Computed values

compound  space group  case  theory  remark  result
amorphous SiO2 with 4.1 OH/nm²  -  reaction O-H* + Ru(EtCp)2 → O-Ru(EtCp)* + EtCpH (Ru(EtCp)2 = bis(ethylcyclopentadienyl)ruthenium) at a full inhibitor layer of butyl(dimethylamino)dimethylsilane (bound by SiMe2(nBu)(NMe2) + H* → SiC6H15* + C2H7N; 2.1 per nm²), lateral cell area 1.45 nm², under 10 Pa of gas  transition-state theory on r2SCAN+rVV10  not checked against measurements; an unconfirmed saddle; one patch of a glass that a learned potential made; the slab has a lower form; with estimated vibrations  Arrhenius activation energy of the reaction from the adsorbed state at 250 °C 2.57 eV; log10(A / s⁻¹) for the reaction from the adsorbed state at 250 °C 11.1; log k (base 10, k in s⁻¹) for the surface reaction from the adsorbed state at 250 °C -13.7; log10 of the reverse rate constant in s⁻¹ at 250 °C 8.7; log10 of the reaction probability at 250 °C -26.0
clean (111) facet of Cu  -  reaction [C6H5N]H* + SiH3(NiPr2) → [C6H5N]SiH3* + HNiPr2 (SiH3(NiPr2) = (diisopropylamino)silane) at a full inhibitor layer of aniline (bound by aniline → C6H6N* + ½ H2; 5.4 per nm²), less one molecule per cell,, lateral cell area 1.48 nm², under 10 Pa of gas  transition-state theory on r2SCAN+rVV10  not checked against measurements; a higher saddle may lie on the way; an unconfirmed saddle; other bonds change too; with estimated vibrations  Arrhenius activation energy of the reaction from the adsorbed state at 250 °C 1.64 eV; log10(A / s⁻¹) for the reaction from the adsorbed state at 250 °C 12.4; log k (base 10, k in s⁻¹) for the surface reaction from the adsorbed state at 250 °C -3.4; log10 of the reverse rate constant in s⁻¹ at 250 °C 7.4; log10 of the reaction probability at 250 °C -18.4
an intermediate of the gas-phase ligand exchange CuCl + Al(C2H5)3 → Cu(C2H5) + Al(C2H5)2Cl  -  singlet, with both the old and the new bonds  ωB97M-V//ωB97X-D3(BJ)  not checked against measurements  298 K enthalpy referenced to the isolated reactants -155.9 kJ mol⁻¹
triply charged cation [Mo(NH3)(H2O)5]³⁺ in water  -  octahedral, S = 3/2  ωB97M-V/SMD//B3LYP-D4 with no outer waters  -  E_HOMO -9.645 eV; E(LUMO) (may correspond to a diffuse state) 0.167 eV; continuum solvation energy -1911.4 kJ mol⁻¹; electric dipole moment μ (centre-of-mass origin) 4.38 D
reactant complex of the gas-phase abstraction Cu(iPr-amd) + H → Cu(CH3CH(CH3)NC(CH3)NC(CH3)CH3) + H2  -  doublet; iPr-amd: N,N'-diisopropylacetamidinate  ωB97X-D3(BJ)  -  d(C–H) for the bond broken by the reaction 1.11 angstrom; MBO(C–H) for the bond broken during the reaction 0.91; H–H distance (bond formed in the reaction) 4.71 angstrom; Mayer bond index for the H-H bond formed by the reaction 0.00
gaseous RhCl⁻  -  doublet, anion of: rhodium monochloride  B2GP-PLYP-D3(BJ)//ωB97X-D3(BJ)  -  quartet-state electronic energy with respect to the doublet state 0.00 eV
isolated neutral Se–Re atom pair  -  lowest state identified, negative values mean the rhenium end is negative  scalar-relativistic r2SCAN  -  dipole moment at R = 0.35 Å 0.32 D; dipole moment at R = 0.4 Å -0.86 D; dipole moment at R = 0.45 Å -0.86 D; dipole moment at R = 0.5 Å -3.59 D; dipole moment at R = 0.6 Å -3.85 D; dipole moment at R = 0.7 Å -3.31 D
magnesium monoxide  Fm-3m  cleavage along the (210) plane, cut between atomic planes 0.94 Å apart, with Mg and O outermost on both sides, reconstructed in a cell of 4.20 × 9.38 Å  HSE06 on r2SCAN geometries  not checked against measurements  relaxed cleavage energy (sum over both faces, most stable structure found in r2SCAN) 2.96 J/m²
Ca2Ni3Ge2  Pmma  r²SCAN geometry, b < c < a setting  r2SCAN with spin–orbit coupling + Boltzmann transport with a constant relaxation time  the same calculation in r2SCAN missed its lab check on Hall coefficients for a constant mean free path; so anisotropic that a polycrystal's value can lie far from the mean  ordinary Hall coefficient for B ∥ a and ω_cτ ≪ 1 at 295 K (R_H < 0 for electrons) -0.936 ×10⁻¹⁰ m³/C; ordinary Hall effect (OHE) coefficient in a weak b-axis magnetic field at 295 K (negative for electrons) 3.12 ×10⁻¹⁰ m³/C; ordinary Hall resistivity per unit field ρ_H/B at 295 K for weak B along c (negative for electron-like conduction) 4.04 ×10⁻¹⁰ m³/C; ordinary ⟨R_H⟩ (295 K, B → 0, orientation average) 2.08 ×10⁻¹⁰ m³/C
gas-phase reaction HfCl(OMe)3 → HfCl(OMe)2 + OMe  -  -  ωB97M(2)//PBE0-D3(BJ)  not checked against measurements  DH_298 (bond dissociation enthalpy) 495.1 kJ mol⁻¹
m-hafnium(IV) oxide  -  (O_i + W_Hf) complex, minimum-energy configuration at every charge state  HSE06 hybrid DFT  not checked against measurements  ΔE_f (q = 0) at a hydrostatic volume change ΔV/V_0 = -1.5% -84 meV; ΔE_f (q = 0) at a hydrostatic volume change ΔV/V_0 = +1.5% 82 meV; change in defect formation energy at -2% biaxial strain in the (001) plane for charge state 0 -300 meV; change in defect formation energy at +2% biaxial strain in the (001) plane for charge state 0 234 meV; formation energy relative to the unstrained crystal at -1% strain under [100] uniaxial stress, defect charge 0 -100 meV; formation energy relative to the unstrained crystal at +1% strain under [100] uniaxial stress, defect charge 0 107 meV
Si3N4 on the polar planes of Al0.25Ga0.75N  -  Al dangling bond (backed by three N) (charge 0; spin moment 1 μB; 0.7 Å into the Al0.25Ga0.75N from the interface at the metal face (0001) of Al0.25Ga0.75N; nearest its centre are Al at 0.0 Å, N at 1.9 Å and N at 1.9 Å) in a stack  PBEsol on HSE06 geometries  atoms' shifts narrowly missed their lab check; one small model of the interface  change in Ga 2p binding energy on introducing the defect (initial-state model, 4-atom average at 3.2 Å from the defect centre) 0.01 eV; defect-induced initial-state Al 2p core-level shift for one atom 3.2 Å from the defect center 0.02 eV; defect-induced initial-state Ga 2p core-level shift for one atom 3.3 Å from the defect center 0.00 eV; defect-induced initial-state N 1s core-level shift for one atom 3.6 Å from the defect center -0.03 eV
zinc-blende boron monophosphide  -  Ga_B defect, neutral point defects, number density 1·10²⁰ cm⁻³  PBEsol (partly with r2SCAN force constants) + T-matrix and Boltzmann transport  the same calculation in r2SCAN missed its lab check  mean phonon-defect scattering rate τ⁻¹ at a frequency of 1.5 THz 0.19 ns⁻¹; mean phonon-defect scattering rate τ⁻¹ at a frequency of 2 THz 0.71 ns⁻¹; mean phonon-defect scattering rate τ⁻¹ at a frequency of 3 THz 7.2 ns⁻¹; mean phonon-defect scattering rate τ⁻¹ at a frequency of 4 THz 140 ns⁻¹; mean phonon-defect scattering rate τ⁻¹ at a frequency of 6 THz 79 ns⁻¹; mean phonon-defect scattering rate τ⁻¹ at a frequency of 8 THz 96 ns⁻¹
silicon vacancy defect on the (210)-oriented surface of CsCl-type RuSi terminated by Si atoms  -  ideal bulk truncation, energetically most favorable termination  PBEsol + transition-state theory with r2SCAN vibrations  the same calculation in r2SCAN missed its lab check on pure metals' adatoms; this ideal face wouldn't be stable in equilibrium  log10 of the single-defect diffusivity in the [001] direction in cm² s⁻¹ at 300 °C -11.6; common logarithm of the surface mass-transport product δD (cm³/s) for diffusion along [001] in stoichiometric material at 100 °C -29.3; common logarithm of the surface mass-transport product δD (cm³/s) for diffusion along [001] in stoichiometric material at 300 °C -22.6; common logarithm of the surface mass-transport product δD (cm³/s) for diffusion along [001] in stoichiometric material at 400 °C -20.7
interstitial O in amorphous In-Ga-Zn oxide (In:Ga:Zn = 1:4:1)  -  at a site where it rests at charge 0 as a peroxide ion, with O bonded to Ga at 1.96 Å, In at 2.28 Å, and O bonded to Ga at 1.97 Å, Ga at 2.11 Å  r2SCAN meta-GGA  a learned potential made the glass; not checked against measurements, and a related check on crystals missed; a single hole may be bound too weakly; one site in one model  effective two-electron correlation energy (U_eff) -0.95 eV
gallium mononitride  -  (V_N + V_Ga) complex, spin magnetic moments of 0 and 1 μB in charge states 0 and -1, respectively  DD-r2SCAN  a lower electronic state was found; such values missed their lab check  reorganisation energy λ for q = 0, starting at the q = -1 equilibrium geometry 1.88 eV; reorganisation energy λ for q = -1, starting at the q = 0 equilibrium geometry 1.37 eV
gas-phase dissociative ionization e⁻ + InCpMe → InCp + CH3⁺ + 2 e⁻  -  -  PBE0-D3(BJ)//ωB97X-D3(BJ)  not checked against measurements  minimum energy thermochemically required for the reaction at 0 K 10.22 eV
pristine TiN(100)  -  reaction APTES → C9H22NO3Si* + H* (by N-H scission, with the H going to the surface's N; APTES = (3-aminopropyl)triethoxysilane), 1.16 nm² supercell  r2SCAN+rVV10  not checked against measurements; the product is barely a minimum  final-state energy with products adsorbed, relative to reactants at infinite separation -1.52 eV
PdSn3  Cmce  r²SCAN geometry, b < c < a setting  HSE06 + Boltzmann transport with a constant relaxation time  the same calculation in r2SCAN missed its lab check on Hall coefficients for a constant mean free path  ordinary Hall coefficient for B ∥ a and ω_cτ ≪ 1 at 295 K (R_H < 0 for electrons) -6.94 ×10⁻¹⁰ m³/C; ordinary Hall effect (OHE) coefficient in a weak b-axis magnetic field at 295 K (negative for electrons) 1.07 ×10⁻¹⁰ m³/C; ordinary Hall resistivity per unit field ρ_H/B at 295 K for weak B along c (negative for electron-like conduction) -1.14 ×10⁻¹⁰ m³/C; ordinary ⟨R_H⟩ (295 K, B → 0, orientation average) -2.33 ×10⁻¹⁰ m³/C
Cl-covered Ag(100) at a coverage of 0.8 Cl atoms/nm², starting from the clean surface  -  reaction HCl(g) → Cl(surface) + 1/2 H2(g), 1.33 nm² surface cell  RPBE//r2SCAN+rVV10  r2SCAN+rVV10 missed its lab check  mean energy of reaction for building up this coverage from zero -0.46 eV
elementary step Pt(CH3)3* → Pt(CH3)2* + CH3* on Si-terminated PtSi(011) (b < a < c setting)  -  -  optB88-vdW//rev-vdW-DF2  this method puts whole depositions too far uphill; a pose with a barely broken bond is lower  reaction energy at infinite separation of the adsorbed species -1.57 eV
isolated neutral Cs–La atom pair  -  lowest-energy electronic state found  scalar-relativistic r2SCAN  -  energy of the HOMO with the atoms 0.8 Å apart -4.17 eV; energy of the HOMO with the atoms 0.9 Å apart -3.41 eV; energy of the HOMO with the atoms 1 Å apart -2.72 eV; energy of the HOMO with the atoms 1.1 Å apart -2.51 eV; energy of the HOMO with the atoms 1.2 Å apart -1.86 eV; energy of the HOMO with the atoms 1.3 Å apart -3.08 eV
molybdenum  -  vanadium at a substitutional site  DFT (PBEsol)  this method missed its lab check  defect relaxation volume -2.4 Å³; formation energy sensitivity to equibiaxial tensile strain in the (110) plane, ∂E_form/∂ε 46 meV/%; strain coefficient of the formation energy for uniaxial stress along [100], tension positive 20 meV/%
one F atom replacing one O atom in amorphous In-Ga-Zn oxide (In:Ga:Zn atomic ratio 4:2:3)  -  mean across sites, E_F at CBM, reservoirs ½F2 and ½O2  HSE06 (relaxed in HSE06)  a learned potential made the glass; not checked against measurements; some of its traps are shallow in r2SCAN, and may ionise in a larger cell  formation energy at charge -1 0.51 eV